(101)-oriented α-cristobalite SiO₂ with a single-silanol surface concentration of 4.9 × 10¹⁴ cm⁻², surface O atom (bonded to H, and to C of the adsorbate; accepting an H bond from O, donating an H bond to O; 1.2 Å above the adsorbate-free surface's top heavy atom) beside reacted MeCHO (turned into C2H5O2 (with OH from the slab, on Si)), adsorbed at a surface density of 0.61 × 10¹⁴ per cm² by r2SCAN on r2SCAN+rVV10 geometries (remark: other products may be lower) => Bader charge of O (ground state) -1.23 e, Bader charge of O (with the core hole, counting its charge) -0.73 e